LaLiZn₂Al (Imm2) by PBEsol => polycrystalline longitudinal elastic wave velocity vl 4.112 km s⁻¹, transverse elastic wave velocity in the polycrystal 2.096 km s⁻¹, elastic-constant Debye temperature TD 259.4 K